Computed values

| formula | symmetry | theory | result | measured |
|---|---|---|---|---|
| Cs2CuVTe4 | Fddd | r²SCAN+rVV10 | density 4.95 g/cm³; energy above competing phases -1 meV/atom; cohesive energy 3.33 eV/atom | - |
| Ba6Ti4Nb4O19 | Fmm2 | DFT (r2SCAN) | density 6.19 g/cm³; energy above competing phases 32 meV/atom; cohesive energy 6.48 eV/atom; states at Fermi level 0.07 per eV per atom | - |
| LiVO2(OH)2 | P1 | r²SCAN+rVV10 | density 2.42 g/cm³; cohesive energy 4.76 eV/atom | - |
| NaLi3V4O12 | C2 | DFT (r2SCAN) | density 2.97 g/cm³; energy above competing phases 7 meV/atom; cohesive energy 5.43 eV/atom | - |
| YIn3Se6 | R3 | DFT (r2SCAN) | density 5.65 g/cm³; energy above competing phases 68 meV/atom; cohesive energy 3.65 eV/atom | - |
| Sr2NiF6 | P-3 | r²SCAN+U+rVV10 | density 5.07 g/cm³; energy above competing phases 5 meV/atom | - |
| KSc4B6O2 | P-3m1 | DFT (r2SCAN) | density 3.61 g/cm³; energy above competing phases 65 meV/atom; cohesive energy 6.09 eV/atom; states at Fermi level 0.16 per eV per atom | - |
| Ti2Nb4N3I2Cl4 | C2/m | r²SCAN+D4 | density 5.40 g/cm³; states at Fermi level 0.284 per eV per atom | - |
| chalcopyrite ZnSiAs2 | I-42d | DFT (r2SCAN) | density 4.71 g/cm³; energy above competing phases -111 meV/atom | density 4.7 g/cm³ (chalcopyrite) |
| Ti3O5 | C2/m | DFT (r2SCAN) | density 4.36 g/cm³; energy above competing phases 22 meV/atom; cohesive energy 6.74 eV/atom; states at Fermi level 0.37 per eV per atom | Ti3O5 (monoclinic, C2/m): cohesive energy 6.5978 eV per atom (0 K); Ti3O5 (β): density 4.29 g/cm³ |
| LaMnTi2O6 | Pmn21 | DFT (r2SCAN) | density 5.61 g/cm³; energy above competing phases 77 meV/atom; cohesive energy 6.49 eV/atom; states at Fermi level 0.27 per eV per atom | - |
| NbSbO5 | Cc | DFT (r2SCAN) | density 4.97 g/cm³; energy above competing phases 143 meV/atom; cohesive energy 5.35 eV/atom | - |
| LaTh2Ru3 | Pmmn | DFT (r2SCAN) | density 11.13 g/cm³; energy above competing phases 46 meV/atom; cohesive energy 6.18 eV/atom; states at Fermi level 0.64 per eV per atom | - |
| KTi2O2N | P-3m1 | DFT (r2SCAN) | density 4.43 g/cm³; energy above competing phases 41 meV/atom; cohesive energy 5.85 eV/atom; states at Fermi level 0.28 per eV per atom | - |
| Rb10K9In(N3)20 | P1 | r²SCAN+rVV10 | density 2.66 g/cm³; energy above competing phases 27 meV/atom; cohesive energy 4.04 eV/atom | - |
| Ni2GaSi | P-6m2 | DFT (r2SCAN) | density 6.79 g/cm³; cohesive energy 4.65 eV/atom; states at Fermi level 0.407 per eV per atom | - |
| CuV4O10 | C2/m | DFT (r2SCAN) | density 3.94 g/cm³; energy above competing phases 7 meV/atom; cohesive energy 5.73 eV/atom; states at Fermi level 0.18 per eV per atom | - |
| ScTiN2 | R-3m | DFT (r2SCAN) | density 4.88 g/cm³; energy above competing phases -1 meV/atom; cohesive energy 6.63 eV/atom | - |
| NbNi3 | Pmmn | DFT (r2SCAN) | density 9.28 g/cm³; energy above competing phases -79 meV/atom; cohesive energy 5.38 eV/atom; states at Fermi level 0.63 per eV per atom | - |
| Hf2N2S | P-3m1 | r²SCAN+rVV10 | density 9.81 g/cm³; energy above competing phases 15 meV/atom; cohesive energy 7.25 eV/atom | - |
| CuVO3 | C2/m | DFT (r2SCAN) | density 4.58 g/cm³; energy above competing phases 32 meV/atom; cohesive energy 5.30 eV/atom | - |
| In32P31I | P-43m | r²SCAN+rVV10 | density 4.75 g/cm³; energy above competing phases 48 meV/atom; cohesive energy 3.37 eV/atom; states at Fermi level 0.17 per eV per atom | - |
| CsPbSi2O4Cl | P-3m1 | DFT (r2SCAN) | density 3.71 g/cm³; energy above competing phases 139 meV/atom; cohesive energy 5.21 eV/atom; states at Fermi level 0.02 per eV per atom | - |
| Sc3CoSi2 | Pnma | DFT (r2SCAN) | density 3.90 g/cm³; energy above competing phases 62 meV/atom; cohesive energy 5.06 eV/atom; states at Fermi level 0.48 per eV per atom | - |
| Li3Ba2AgTe4 | P-3m1 | r²SCAN+rVV10 | density 4.91 g/cm³; energy above competing phases 20 meV/atom; cohesive energy 3.62 eV/atom | - |
| Ti11GeSi4 | I422 | DFT (r2SCAN) | density 4.70 g/cm³; energy above competing phases 45 meV/atom; cohesive energy 5.25 eV/atom; states at Fermi level 0.53 per eV per atom | - |
| ordered Ga0.5Al1.5O3 | P-1 | DFT (r2SCAN) | density 4.27 g/cm³; energy above competing phases 12 meV/atom; cohesive energy 6.06 eV/atom | - |
| Ni(NO3)2 | P-1 | r²SCAN+U+rVV10 | density 3.00 g/cm³; energy above competing phases 35 meV/atom | - |
| Zr2N2Te | Immm | DFT (r2SCAN) | density 5.71 g/cm³; energy above competing phases 18 meV/atom; cohesive energy 6.28 eV/atom | - |
| Ti3GaN | Cmcm | DFT (r2SCAN) | density 5.57 g/cm³; energy above competing phases -63 meV/atom; cohesive energy 5.50 eV/atom; states at Fermi level 0.56 per eV per atom | - |
| InGa2P3 | Cc | DFT (r2SCAN) | density 4.38 g/cm³; cohesive energy 3.50 eV/atom | - |
| SnGe2As3 | C2/m | r²SCAN+rVV10 | density 5.35 g/cm³; energy above competing phases 12 meV/atom; cohesive energy 3.52 eV/atom | - |